| formula | space group | system | method | theoretical electronic band gap [eV] |
|---|---|---|---|---|
| AuCuO4F2 | No. 5 | sheet, 2 ML | DFT-HSE06 | 2.05 |